First-principles data

When Ag1 Se2 Y1 (C2/m, no. 12) (+1% biaxial strain in the (010) plane, other dimensions held) is calculated with r2SCAN, the mean distance to the nearest neighbour is 2.715 Å, the shortest distance from Y to its first shell of neighbours is 2.875 Å and the longest distance from Y to its first shell of neighbours is 2.906 Å. When Au2 In1 Ta2 (I4/mmm, no. 139) (on the lattice of Ta2Rh2In) is calculated with r2SCAN, the mean distance to the nearest neighbour is 2.781 Å and the mean distance from the Au site to its 13 nearest neighbours is 2.957 Å. When As1 Ga1 In5 P5 (Pmm2, no. 25) (on the lattice of In5GaP5Sb) is calculated with r2SCAN, the mean distance to the nearest neighbour is 2.557 Å and the mean distance from the As site to its 4 nearest neighbours is 2.641 Å. When Br4 Cd1 Nb1 (C2/m, no. 12) (on the lattice of NbCdI4) is calculated with r2SCAN+D3(BJ), the mean distance to the nearest neighbour is 2.685 Å and the mean distance from the Br site to its 3 nearest neighbours is 2.847 Å. We ran r2SCAN on ScIn2GaN4 (C2/m) (+3% biaxial strain in the (010) plane, other dimensions held) and found that its mean distance to the nearest neighbour is 2.238 Å, its shortest distance from Ga to its first shell of neighbours is 2.186 Å and its longest distance from Ga to its first shell of neighbours is 2.337 Å. We ran HSE06 on Al5 As3 In1 Sb3 (P3m1, no. 156) (-1.5% biaxial strain in the (11-20) plane, other dimensions held) and found that its mean distance to the nearest neighbour is 2.523 Å, its shortest distance from Sb to its first shell of neighbours is 2.598 Å and its longest distance from Sb to its first shell of neighbours is 2.633 Å. We ran PBEsol on Ge1 Pb3 Se4 (R-3m, no. 166) (on the lattice of Pb3SnSe4) and found that its mean distance to the nearest neighbour is 3.008 Å and its mean distance from the Ge site to its 6 nearest neighbours is 2.892 Å. We ran r2SCAN on rocksalt hafnium(III) nitride (Fm-3m, no. 225) (+1.6% uniaxial strain along [111], other dimensions held) and found that its mean distance to the nearest neighbour is 2.275 Å, its shortest distance from Hf to its first shell of neighbours is 2.275 Å and its longest distance from Hf to its first shell of neighbours is 2.275 Å. When Ga6N2P2SbAs (P1) (on the lattice of Al6N2P2SbAs) is calculated with r2SCAN, the mean distance to the nearest neighbour is 2.118 Å and the mean distance from the Ga site to its first shell of neighbours is 2.023 Å. When As1 Ca1 Cu2 Si1 (I4mm, no. 107) (on the lattice of CaPd2SiAs) is calculated with r2SCAN, the mean distance to the nearest neighbour is 2.565 Å and the mean distance from the Cu site to its 4 nearest neighbours is 2.486 Å. We ran r2SCAN on MgGeF6 (Fm-3m) (on the lattice of MgTiF6) and found that its mean distance to the nearest neighbour is 1.838 Å and its mean distance from the Ge site to its 6 nearest neighbours is 1.810 Å. When Ir1 V1 (P4/mmm, no. 123) (on the lattice of VNi) is calculated with r2SCAN, the mean distance to the nearest neighbour is 2.498 Å and the mean distance from the Ir site to its 12 nearest neighbours is 2.540 Å. When Sn2GeSi (Fmm2) (-1.5% biaxial strain in the (100) plane, other dimensions held) is calculated with r2SCAN, the mean distance to the nearest neighbour is 2.524 Å, the shortest distance from Si to its first shell of neighbours is 2.453 Å and the longest distance from Si to its first shell of neighbours is 2.596 Å. We ran r2SCAN on Ba3Lu4O9 (R3) (+2.25% shear strain between [1-100] and [0001]) and found that its mean distance to the nearest neighbour is 2.264 Å, its shortest distance from O to its first shell of neighbours is 2.151 Å and its longest distance from O to its first shell of neighbours is 2.377 Å. When Ba1 Ca1 Pd1 (P2<sub>1</sub>/m, no. 11) (on the lattice of BaCaNi) is calculated with r2SCAN, the mean distance to the nearest neighbour is 2.952 Å and the mean distance from the Pd site to its 2 nearest neighbours is 2.831 Å. We ran r2SCAN on NiAs-type SnCu (+2.4% biaxial strain in the (10-10) plane, other dimensions held) and found that its mean distance to the nearest neighbour is 2.650 Å, its shortest distance from Sn to its first shell of neighbours is 2.734 Å and its longest distance from Sn to its first shell of neighbours is 2.740 Å. When Mo2RuRh3Si2 (I4mm) (-2.4% uniaxial strain along [110], other dimensions held) is calculated with r2SCAN, the mean distance to the nearest neighbour is 2.507 Å, the shortest distance from Ru to its first shell of neighbours is 2.430 Å and the longest distance from Ru to its first shell of neighbours is 2.430 Å. When Ti2PdAl3 (R-3m) (on the lattice of Zr2PdAl3) is calculated with r2SCAN, the mean distance to the nearest neighbour is 2.753 Å and the mean distance from the Ti site to its 16 nearest neighbours is 3.131 Å. We ran HSE06+D3 on Al2 Mg2 Se1 Te4 (P-3m1, no. 164) (+1% uniaxial strain along [1-100], other dimensions held) and found that its mean distance to the nearest neighbour is 2.654 Å, its shortest distance from Se to its first shell of neighbours is 2.835 Å and its longest distance from Se to its first shell of neighbours is 2.854 Å. When Au1 La1 S2 (P2<sub>1</sub>/m, no. 11) (+3.6% uniaxial strain along [100], other dimensions held) is calculated with PBEsol, the mean distance to the nearest neighbour is 2.597 Å, the shortest distance from La to its first shell of neighbours is 2.878 Å and the longest distance from La to its first shell of neighbours is 2.932 Å. We ran r2SCAN on Cu3Ti-type Cu<sub>3</sub>Sn (+4.5% shear strain between [010] and [100]) and found that its mean distance to the nearest neighbour is 2.594 Å and its shortest distance from Cu to its first shell of neighbours is 2.571 Å. When Sr3LaFe4C4 (I4mm) (on the lattice of Ca3LaFe4C4) is calculated with PBEsol, the mean distance to the nearest neighbour is 2.234 Å and the mean distance from the Sr site to its 13 nearest neighbours is 3.130 Å. When Cd5 Hg1 S6 (P31m, no. 157) (on the lattice of Cd5HgSe6) is calculated with r2SCAN, the mean distance to the nearest neighbour is 2.654 Å and the mean distance from the S site to its 4 nearest neighbours is 2.660 Å. We ran r2SCAN on Pt1 Rh2 Ti3 (P4/mmm, no. 123) (on the lattice of Sc3Rh2Pt) and found that its mean distance to the nearest neighbour is 2.792 Å and its mean distance from the Ti site to its 8 nearest neighbours is 2.803 Å. When Cu4 Si2 Ti3 (P-62m, no. 189) (on the lattice of Ti3Cu4Ge2) is calculated with r2SCAN, the mean distance to the nearest neighbour is 2.437 Å and the mean distance from the Si site to its 9 nearest neighbours is 2.561 Å. We ran PBEsol on Br5 Li1 Sn2 (P-1, no. 2) (on the lattice of LiSn2Cl5) and found that its mean distance to the nearest neighbour is 2.652 Å and its mean distance from the Br site to its first shell of neighbours is 2.804 Å. When Cs4TlBr5 (I4) (+1% biaxial strain in the (001) plane, other dimensions held) is calculated with r2SCAN, the mean distance to the nearest neighbour is 3.460 Å, the shortest distance from Cs to its first shell of neighbours is 3.616 Å and the longest distance from Cs to its first shell of neighbours is 3.768 Å. We ran r2SCAN on Y2 Zn2 Zr3 (R3m, no. 160) (on the lattice of La2Zr3Zn2) and found that its mean distance to the nearest neighbour is 2.961 Å and its mean distance from the Y site to its first shell of neighbours is 3.367 Å. When Li2 N2 Ti1 (P-3m1, no. 164) (+2.4% uniaxial strain along [1-100], other dimensions held) is calculated with r2SCAN, the mean distance to the nearest neighbour is 2.003 Å, the shortest distance from Ti to its first shell of neighbours is 2.108 Å and the longest distance from Ti to its first shell of neighbours is 2.142 Å. We ran r2SCAN on A-type Y2O3 (P-3m1) (+1.8% shear strain between [0001] and [11-20]) and found that its mean distance to the nearest neighbour is 2.264 Å, its shortest distance from Y to its first shell of neighbours is 2.196 Å and its longest distance from Y to its first shell of neighbours is 2.593 Å. When Ag2 Pb1 S2 (P-3m1, no. 164) (on the lattice of BaAg2S2) is calculated with r2SCAN, the mean distance to the nearest neighbour is 2.785 Å and the mean distance from the Pb site to its 6 nearest neighbours is 3.075 Å. When MgZn4 (I4/m) (on the lattice of MgAl4) is calculated with r2SCAN, the mean distance to the nearest neighbour is 2.782 Å and the mean distance from the Zn site to its 12 nearest neighbours is 2.885 Å.